Simulation summary

At the r²SCAN+rVV10 level, hcp Ni in P63/mmc (remark: doubtful) shows an electronic density of states at the Fermi level N(EF) of 1.627 states/eV per atom.
According to PBE+D3(BJ), ordered InSe0.25S0.75 in P3m1 has a V/N of 26.9 Å3/atom.
At the DFT (PBE) level, TeCrO6 in Pm (remark: doubtful: it includes the strain energy of another functional's geometry) shows a formation energy from the elements of -0.80 eV/atom.
According to SCAN, rock-salt InAs has an average DOS within approximately ±0.2 eV of the Fermi level of 0.534 states/eV per atom and an average Fermi velocity of 8.453 10⁵ m/s.